Cs4PdPtH4 (Cmmm) by optB88-vdW -> theoretical E<sub>g</sub> 1.19 eV
cubic Ag<sub>2</sub>KSb (Fm-3m) by r2SCAN -> theoretical E<sub>g</sub> 0.00 eV
trigonal As<sub>2</sub>LuMg<sub>2</sub> (P-3m1) by HSE06 -> theoretical E<sub>g</sub> 0.00 eV
monoclinic Br<sub>4</sub>I<sub>2</sub>NbO<sub>2</sub>Ta (Cm), +1.6% uniaxial strain along [001] by HSE06+D3(BJ) -> theoretical E<sub>g</sub> 1.74 eV